Compound & System & Theory & Remark & Result \\
\hline
a free-standing (001) film of 6 cation layers cut from monoclinic (P21/c) ZrO2 & with 3 H2O taken up on each face per 27 Å² cell & one-shot HSE06 on r2SCAN+rVV10 orbitals and geometries & not checked against measurements; sensitive to the arrangement of H; the k-mesh can miss a band edge & electron affinity from the bulk CBM, averaged over both surfaces 1.53 eV \\
substrate-free Hf₀.₅Zr₀.₅O₂ film with a thickness of 8 cation layers, cut parallel to the (101) plane of the polar Pca21 crystal & polar axis c, Hf and Zr in alternating planes, +1.5% biaxial strain, 1 × (OH⁻ on the positive face and H⁺ on the negative face) per 38 Å² cell & r2SCAN+rVV10 & not checked against measurements; sensitive to the arrangement of H; the k-mesh can miss a band edge & bulk-referenced electron affinity (positive polarization face) 2.99 eV; bulk-based EA of the negatively polarized surface 1.46 eV \\